Calculated properties

| crystal | space group | functional | result | experiment |
|---|---|---|---|---|
| cubic MoO3 | - | r2SCAN | calculated density 4.379 g/cm3; nearest-neighbor distance averaged over all atoms 1.897 Å; unit-cell edge length a 3.793 Å; mean Mo-site bond distance (CN = 6) 1.897 Å | MoO3 (rhombic, Pnma): density = 4.7 g/cm³ |
| BaH2 | P63/mmc | PBEsol | energy difference ΔE with respect to the Pnma phase 10.40 meV per atom | - |
| LaYAl2S6 | #155 | vdW-DF-cx | conduction-band effective mass 0.78 m₀ | - |
| SrSc2HfO6 | #44 | r2SCAN+rVV10 | conduction-band effective mass 1.39 m₀ | - |